{"formula": "HfMoAl", "sg": "Amm2", "xc": "r2SCAN", "density [g/cm3]": 9.53, "decomposition energy ΔEd (compound minus competing phases) [meV atom⁻¹]": 11, "crystal binding energy relative to isolated atoms [eV/atom]": 5.55, "density of states at the Fermi level [per eV per atom]": 0.77}
{"formula": "In2Te2S", "sg": "Cc", "xc": "strained cells' levels (r2SCAN, without spin-orbit coupling)", "valence-band deformation potential [eV]": 1.9}
{"formula": "AgGaGe2Se6", "sg": "Cc, monoclinic", "xc": "HSE06", "computed Eg^dir [eV]": 2.25, "expt.": "AgGaGe2Se6 (Fdd2): optical gap 2.15 eV (single crystal, 300 K)"}
{"formula": "corundum-type In2O3", "sg": "R-3c", "xc": "r2SCAN+U", "B0 [GPa]": 176, "expt.": "bulk modulus 215.1 GPa (hexagonal)"}
{"formula": "MgSiO3", "sg": "P-1", "xc": "HSE06", "computed band gap [eV]": 6.22, "expt.": "MgSiO3 (enstatite, Pbca): band gap 8.8 eV (300 K, normal-incidence specular reflectance)"}
{"formula": "Sr12Co10O27", "sg": "P1, triclinic", "xc": "r2SCAN+U", "remark": "the magnetic order is undecided", "net magnetic moment μ [μB/atom]": 0.02}
{"formula": "Er6Cu16Al7", "sg": "Fm-3m, cubic", "xc": "r2SCAN", "shear modulus of elasticity [GPa]": 62, "E-modulus [GPa]": 156}
{"formula": "Ti4AlBN2", "sg": "P63/mmc, hexagonal", "xc": "r2SCAN", "intrinsic resistivity at 300 K [μΩ-cm]": 33.9}
{"formula": "CrGeO4", "sg": "I41md, tetragonal", "xc": "r2SCAN+U", "density [g/cm3]": 5.56, "decomposition energy ΔEd (compound minus competing phases) [meV atom⁻¹]": 23, "density of states at the Fermi level [per eV per atom]": 0.04}
{"formula": "LuOs2Al10", "sg": "Cmcm, orthorhombic", "xc": "r2SCAN", "net magnetic moment μ [μB/atom]": 0.00}
{"formula": "chalcopyrite MgSnP2", "xc": "AMSET without the carriers' screening of phonons (r2SCAN's bands fitted to HSE06's, with spin-orbit coupling)", "fraction of electron scattering due to polar phonons in the pure crystal at 900 K [%]": 91, "AMSET n-type PF_best/PF_worst at 900 K and the optimal doping for the best axis": 1.6, "n-type PF_max at 900 K (AMSET, best axis) [μW/(cm K²)]": 47.4, "n-type electrical conductivity from AMSET at a carrier density of 10¹⁹ cm⁻³ and T = 900 K [S/cm]": 50, "AMSET-calculated mobility at 900 K for an electron concentration of 10¹⁹ cm⁻³ [cm²/(V s)]": 31}
{"formula": "In3AlP4", "sg": "I-42m, tetragonal", "case": "gap: HSE06, wavelength: 589, thickness: 500", "xc": "an independent-particle absorption spectrum (r2SCAN, shifted to HSE06's gap)", "computed optical absorption edge minus bandgap [eV]": 0.05, "RI at 589 nm": 3.27, "birefringence value (Δn) at λ = 589 nm": 0.034}
{"formula": "Hf4PdC3", "sg": "R-3m, rhombohedral", "xc": "r2SCAN, with independent particles", "Im(ñ) of the film at 248 nm": 1.79, "thin-film refractive index (n) at λ = 248 nm": 2.25}
{"formula": "CsHg3Bi", "sg": "Cmcm, orthorhombic", "xc": "r2SCAN+rVV10", "shear modulus of elasticity [GPa]": 10, "E-modulus [GPa]": 26}
{"formula": "BiCdO3", "sg": "R3", "case": "temperature: 300, mass of: Cd, mass: 65.4", "xc": "Boltzmann equation in r2SCAN, with Cd's mass set to 65.4", "orientation-averaged phonon thermal conductivity at 300 K from the Boltzmann transport equation using r²SCAN and a modified mass for one element [W/mK]": 2.84, "lattice thermal conductivity along the most conductive direction at 300 K (BTE, r2SCAN, atomic mass of one element changed) [W/mK]": 3.05, "r2SCAN BTE phonon thermal conductivity κph in the direction of poorest heat conduction at 300 K, with one element assigned a different mass [W/mK]": 2.40, "κ_lat anisotropy ratio (max/min) at 300 K from the r2SCAN phonon BTE with mass substitution on a single element": 1.27, "isotopically pure average lattice thermal conductivity at 300 K (r2SCAN, BTE, one element's mass changed) [W/mK]": 2.84, "mean relative phonon linewidth at 300 K (BTE, r2SCAN, one element's mass changed) [%]": 4.50}
{"formula": "zinc phosphorus trisulfide (Zn2P2S6)", "sg": "C2/m, monoclinic", "xc": "ensemble Monte Carlo (on r2SCAN's valleys corrected by HSE06)", "electron drift velocity reduction from E_peak to 2E_peak [%]": 27, "electron peak velocity v_peak [10⁷ cm/s]": 1.06, "field E at which electron vd reaches 90% of v_max [kV/cm]": 79, "MC-simulated electron mobility μn along the applied field [cm²/(V s)]": 150, "field strength at which the electron drift velocity vd peaks [kV/cm]": 110, "mean electron energy ⟨E⟩ (F = 100 kV/cm) [eV]": 0.135}